First-principles data

compound  symmetry  system  method  remark  result
Cs8Ag3AuBi4  C2/m  -  PET-OMAD-S (machine-learned potential)  -  bulk elastic modulus 13 GPa
SnAuPt4  P2_1/m, no. 11  Al substituting for Pt (next to 1 Au, 10 Pt and 1 Sn), substituted fraction x = 1/16  DFT-LDA  doubtful: it includes the strain energy of another functional's geometry  ΔE_sub -2.13 eV